Task: estimate the DFT (r2SCAN) result for gallium-site chromium (CrGa) in GaN (net spin 3 μB at charge 0 and 4 μB at charge -1) (remark: one charge would lose its carrier to a band; such values missed their lab check).
Answer: FWHM at 0 K of the luminescence from hole capture by a centre of charge -1 0.45 eV

Q: What does r²SCAN+rVV10 give for polar orthorhombic (Pca21) HfO<sub>2</sub> with Nd on 6.25% of the cation sites and compensating vacancies on 1.56% of the O sites ((111) film at 0% biaxial strain, one quasi-random Hf30Nd2O63 cell)?
A: The effective coordination number around Nd is 6.5, the average bond length of Nd is 2.344 Å, the effective coordination number around Hf is 6.7, the average bond length of Hf is 2.130 Å, the effective coordination number around O is 3.4 and the average bond length of O is 2.134 Å.

Task: estimate the r²SCAN with semicore states result for an In atom (bonded to 5 O at 2.06 to 2.21 Å) in amorphous In-Ga-Zn-O (In:Ga:Zn = 2:1:2) (defect-free, quenched sample 2) (remark: such values missed their lab check, which had only other elements; a learned potential made the glass).
Answer: ¹¹⁵In nuclear quadrupole coupling constant (C_Q) 121 MHz

Task: estimate the transition-state theory with Eckart tunneling on PW6B95-D3(BJ)//ωB97X-D3(BJ) result for the vapor-phase conversion of TiCl<sub>4</sub> to Ti(N(CH<sub>3</sub>)<sub>2</sub>)Cl<sub>3</sub> by ligand exchange with SiH<sub>3</sub>N(CH<sub>3</sub>)<sub>2</sub> (byproduct SiH<sub>3</sub>Cl) (remark: not checked against measurements).
Answer: log10 k<sub>HPL</sub> at 100 °C (k in cm³/molecule/s) -20.3, log10 k<sub>HPL</sub> at 200 °C (k in cm³/molecule/s) -19.3, log10 k<sub>HPL</sub> at 300 °C (k in cm³/molecule/s) -18.6 and log10 k<sub>HPL</sub> at 400 °C (k in cm³/molecule/s) -18.1

Task: estimate the transition-state theory on optB88-vdW//r²SCAN+rVV10 result for bis(ethylcyclopentadienyl)ruthenium adsorbed on a full inhibitor layer of aniline (bound by aniline + OH* → C6H6N* + H2O; 3.9 per nm²) on a-Ta<sub>2</sub>O<sub>5</sub> with a surface OH coverage of 4.7 per nm² (1.27 nm² cell, gas at 10 Pa) (remark: not checked against measurements; one patch of a glass that a learned potential made; the slab has a lower form; with estimated vibrations).
Answer: base-10 logarithm of the equilibrium fractional coverage of the intact adsorbate at 250 °C, without reactions -5.8

Task: estimate the RPBE//rev-vdW-DF2 result for the (001) facet of θ-CuAl<sub>2</sub>, Al-terminated, with adsorbed CO (1.46 nm² cell) (remark: not checked against measurements; the surface itself rearranges; at best metastable in rev-vdW-DF2; lies above a mixture of thinner and denser layers in rev-vdW-DF2).
Answer: average adsorption energy per adsorbate at a coverage of 8.2 nm⁻² (negative if bound) -0.09 eV and average adsorption energy per adsorbate at a coverage of 13.7 nm⁻² (negative if bound) 0.00 eV

Task: estimate the hybrid DFT (HSE06) result for interstitial O in a non-crystalline In-Ga-Zn mixed oxide (In:Ga:Zn = 3:1:1 by moles of metal) (at a site where it rests at charge 0 as a peroxide ion, with O bonded to Ga at 1.89 Å, In at 2.23 Å, and O bonded to Zn at 2.03 Å, In at 2.24 Å, Fermi level at the conduction band minimum, against ½O2) (remark: a learned potential made the glass; not checked against measurements, and a related check on crystals missed; one site in one model).
Answer: E<sub>f</sub> (q = 0) 0.55 eV and E<sub>f</sub> (q = -2) -0.37 eV

Q: What does DFT (r2SCAN) give for layer-doped Pca21 ZrO<sub>2</sub> (Y cation fraction 6.25%, adjacent cation planes parallel to the ab plane filled in succession, charge compensated by vacancies on 1.56% of the O sublattice) (stress-free, Zr30Y2O63 cell, uniform polarization reversal with oxygen crossing the cation planes, through Pbcm) (remark: the same calculation in r2SCAN+rVV10 missed its lab check; real films switch at far lower fields)?
A: The ideal coercive field from the steepest point of the switching energy profile, forward is 15.4 MV/cm and the intrinsic switching field from the maximum slope of the energy path, backward is 15.4 MV/cm.

Q: What does rev-vdW-DF2 give for the reaction NbCp(CO)4* → NbCp(CO)3* + CO* on Si-terminated NbSi2(10-12) (remark: this method missed its lab check)?
A: The activation barrier relative to the adsorbed reactant is 0.34 eV and the E<sub>a</sub>,app (from the gas-phase reactant) is -1.25 eV.

Q: What does r²SCAN-D4//ωB97X-D3(BJ) give for the gas-phase dissociative ionization e⁻ + nBuNH2 → NH2CH2CH2 + C2H5⁺ + 2 e⁻ (parent molecule: butylamine)?
A: The thermochemical threshold at 0 K is 11.61 eV.

Task: estimate the r²SCAN+rVV10 result for Ca and Si co-doped wurtzite Al<sub>0.67</sub>Sc<sub>0.33</sub>N (2.08% and 2.08% of cation sites, respectively) (stress-free, one quasi-random Al30Sc16SiCaN48 cell) (remark: not checked against measurements).
Answer: lattice parameter a 3.271 Å and lattice constant c 5.007 Å

Q: What does ωB97M-V//ωB97X-D3(BJ) give for gaseous Mo(NMe2)4 (name: tetrakis(dimethylamido)molybdenum)?
A: The cation relaxation energy (E<sub>relaxed</sub> − E<sub>neutral</sub> geometry) is -0.13 eV.

Q: What does TASK give for O vacancy in the vicinity of the a-In<sub>3</sub>GaZn<sub>2</sub>O<sub>8</sub>/a-HfO<sub>2</sub> interface (5.5 Å into the amorphous HfO2 from interface 2, at a site bonded to 3 Hf) (remark: one site in one model; one charge is only metastable; not converged with the cell's size; a lower structure may be missing; the same calculation in HSE06 missed its lab check)?
A: The thermodynamic transition level ε(+2/0) relative to the valence band maximum of amorphous In<sub>3</sub>GaZn<sub>2</sub>O<sub>8</sub> is 3.54 eV.

Q: What does r²SCAN+rVV10//rev-vdW-DF2 give for a C<sub>6</sub>H<sub>6</sub> adlayer on the Al-terminated γ-TiAl(110) surface (1.83 nm² cell) (remark: not checked against measurements; the slab's lower magnetic state isn't used)?
A: The average adsorption energy per adsorbate at a coverage of 0.5 nm⁻² (negative if bound) is -0.50 eV, the average adsorption energy per adsorbate at a coverage of 1.1 nm⁻² (negative if bound) is -0.50 eV, the average adsorption energy per adsorbate at a coverage of 1.6 nm⁻² (negative if bound) is -0.49 eV, the average adsorption energy per adsorbate at a coverage of 2.2 nm⁻² (negative if bound) is -0.49 eV and the average adsorption energy per adsorbate at a coverage of 2.7 nm⁻² (negative if bound) is -0.48 eV.

Task: estimate the r²SCAN+rVV10 with HSE06 band edges result for tellurium-site oxygen (OTe) in rhombohedral Sb<sub>2</sub>Te<sub>3</sub> (R-3m) (on the 6c site with 3 Sb neighbours at a mean 3.00 Å, in the growth that favours it most, with chemical potentials relative to the elements of -2.42 eV for O and -0.22 eV for Te) (remark: an unsure finite-size correction; a lower state may be missing; not checked against measurements).
Answer: formation energy at the VBM for charge state 0 1.39 eV and formation energy with the Fermi level at midgap 1.39 eV

Q: What does RPBE//r²SCAN+rVV10 give for the reaction Al* + 3 F* + CH3OH(g) → Al vacancy + AlF2(OCH3)(g) + HF(g) at a top Al atom (originally bonded to 3 O and 3 F) on fluorinated (0001)-oriented alpha-phase Al<sub>2</sub>O<sub>3</sub>, fluorine areal density 15.3×10¹⁴ cm⁻² (1.37 nm² cell) (remark: r2SCAN+rVV10 missed its lab check on which materials etch)?
A: The overall reaction energy per removed atom is 2.96 eV.